Calculations on the etch step (*O)SiF3 + HF(g) → *OH + SiF4(g) (HF breaking the last Si-O back bond, with a neighbouring group of the surface as the proton's relay; once the site has reacted with 2 HF) on a-SiO2 (1.4 free OH nm⁻²) (at the Si that starts bonded to F at 1.56, F at 1.57, F at 1.58 and O at 1.59 Å, whose 1.59 Å bond breaks, 1.45 nm² cell) with r2SCAN+rVV10 (remark: one patch of a glass that a learned potential made; one site of one small amorphous model; the surface is metastable, as it has a lower form) yield a calculated electronic gap of the starting thin slab model, counting surface states of 5.65 eV and a calculated E_LUMO − E_HOMO of the reacted thin slab (surface states counted, any gas product removed) of 5.67 eV.